single O atom inserted into amorphous Pd₈₀Si₂₀, in one cell, at the most stable site, with nearby atoms Si 1.66, Pd 2.29, Pd 2.38, Pd 2.39 Å away | DFT (r2SCAN) (remark: a learned potential made the glass) | vibration frequency of the softest of the three oxygen modes in a static host: 173 1/cm | O local vibrational mode (LVM) frequency (middle of three, fixed host): 236 1/cm | ν_max of the three O modes (host fixed): 612 1/cm
O/Ru(101̄1), 1.5 O atoms/nm², most stable site | rev-vdW-DF2 | lowest of three vibrational eigenfrequencies with only the O atom free to move: 298 1/cm | median of the three oxygen vibration frequencies in the rigid-lattice approximation: 325 1/cm | O local vibrational mode (LVM) frequency, highest of three, host frozen: 535 1/cm
the transition state for diffusion of O into the Si-terminated ZrSi2(021) surface, axes c < a < b, the most weakly bound atom of an adsorbed layer of 4.9 O atoms/nm² (3 per cell), with the others left on the surface, between its most stable site up to 2.58 Å deep and that 2.58 to 5.16 Å deep | rev-vdW-DF2 | lower of the two O vibrational frequencies perpendicular to the path (host atoms fixed): 244 1/cm | O vib. freq. (fixed host, higher of 2 modes ⊥ to path): 730 1/cm
single O atom inserted into amorphous Ni₆₀Nb₄₀, in one cell, at the most stable site, with nearby atoms Ni 2.03, Nb 2.07, Nb 2.14, Nb 2.15, Nb 2.15 Å away | DFT (r2SCAN) (remark: a learned potential made the glass) | vibration frequency of the softest of the three oxygen modes in a static host: 336 1/cm | O local vibrational mode (LVM) frequency (middle of three, fixed host): 411 1/cm | ν_max of the three O modes (host fixed): 575 1/cm